Compound  Symmetry  System  Functional  Result
Ag2HgSnSe2Te2  Fmm2  Cd substituting for Hg, 1 in 4  DFT-r2SCAN  unit-cell parameter a 8.745 angstrom; b 8.992 angstrom; cell length c 12.62 angstrom; mean dopant–neighbour distance over the 4 closest atoms 2.780 angstrom; ΔV_atom/V_atom -0.117 %
Mo4MgAl19  C2  far pair  DFT-r2SCAN  unit-cell parameter a 16.91 angstrom; b 9.765 angstrom; cell length c 8.894 angstrom; minimum Mg–Mg separation 4.702 angstrom